First-principles data

compound	case	functional	result
transition state of the gas-phase abstraction Ir(EtCp)(CO)2 + CH3 → Ir(cyclo[C(CH2CH2)CHCHCHCH])(CO)2 + CH4	via the spin-doublet route	ωB97X-D3(BJ)	modulus of the imaginary frequency ω‡ 1850 1/cm; Hirshfeld group charge Q of the atoms originating from the first reactant 0.03 e; fragment spin population of reactant 1 0.50
third transition state in the aqueous cleavage of the Sn-O bond of Sn(CH3)(OH)2-OSn(OH)2CH3 (a cluster model of a tin-oxo resist) by HF2⁻ with NH4⁺	3 further explicit waters, etchant at 1 mol/L, its parts already together, a path on which the metal first binds the new group; at this point: 2 H transfers	B3LYP-D4/C-PCM	modulus of the imaginary frequency ωi 1046 1/cm
transition state of the gas-phase protolysis Ni(CH2CHCH2)Cp + H2O2 → Ni(OOH)Cp + CH3CHCH2	reaction path with spin multiplicity 3	ωB97X-D3(BJ)	modulus of the imaginary frequency ω‡ 1211 1/cm; Hirshfeld group charge Q of the atoms originating from the first reactant 0.05 e; fragment spin population of reactant 1 1.90
gas-phase protonolysis TS for SiF₄ + HN(CH₃)₂ → SiF₃N(CH₃)₂ + HF	on the singlet surface	ωB97X-D3(BJ)	modulus of the imaginary frequency ω‡ 660 1/cm; Hirshfeld group charge Q of the atoms originating from the first reactant -0.26 e